DFT (r2SCAN) predicts that BiAu4Ba in #216 has a lattice parameter a of 8.213 Å. DFT (PBEsol) gives Al5Pd4Co in #123 a lattice parameter a of 2.957 Å, a lattice parameter c of 15.48 Å, a mass density of 7.601 g/cm^3, a mean NN distance of 2.587 Å and a shortest interatomic distance d_min of 2.490 Å. DFT (r2SCAN) predicts that Mg2La3In in C2/m has a lattice parameter a of 5.591 Å, a unit cell dimension b of 16.83 Å and a lattice parameter c of 3.998 Å. DFT (r2SCAN) predicts that ZrY5Sb6 in #12 has a lattice parameter a of 7.519 Å, a unit cell dimension b of 13.01 Å, a lattice parameter c of 7.512 Å, a mass density of 6.071 g/cm^3, a mean NN distance of 3.023 Å and a conventional unit-cell parameter β of 109.6 degrees. DFT (PBEsol) predicts that AlPtRuTi in #99 has a lattice parameter a of 3.129 Å and a lattice parameter c of 5.821 Å. DFT (r2SCAN) gives substitutional Al on the Ni site (AlNi) in Ni2CoRuSi8 in #69 (1 of 4 replaced) a lattice parameter a of 7.853 Å, a unit cell dimension b of 7.844 Å, a lattice parameter c of 10.70 Å, an average distance from the dopant site to its 8 nearest neighbors of 2.517 Å and a lattice volume change on a per-atom basis of 3.430 %. DFT (r2SCAN) gives Ca2Pt4Zn3Sn in P-4m2 a lattice parameter a of 4.227 Å and a lattice parameter c of 10.80 Å. DFT (r2SCAN) gives substitutional Se on the Bi site (SeBi) in Y4Sb3Bi in #221 (1 of 4 replaced) a lattice parameter a of 6.204 Å, an average distance from the dopant site to its 6 nearest neighbors of 3.051 Å and a lattice volume change on a per-atom basis of -1.660 %. DFT (r2SCAN) gives PtIrBa6 in #148 a lattice parameter a of 7.810 Å, a lattice parameter c of 22.17 Å, a mass density of 5.153 g/cm^3, a mean NN distance of 3.088 Å and a shortest interatomic distance d_min of 3.076 Å. DFT (r2SCAN) gives ZnSc6Sb2 in #189 a lattice parameter a of 7.750 Å and a lattice parameter c of 3.924 Å. DFT (r2SCAN) gives NiMg3O4 in #65 a lattice parameter a of 5.918 Å, a unit cell dimension b of 8.382 Å and a lattice parameter c of 2.972 Å. DFT (r2SCAN) gives substitutional Pb on the Sn site (PbSn) in SnPd2Ca in #194 (1 of 8 replaced) a lattice parameter a of 4.582 Å, a lattice parameter c of 9.186 Å, an average distance from the dopant site to its 6 nearest neighbors of 2.776 Å and a lattice volume change on a per-atom basis of 0.114 %.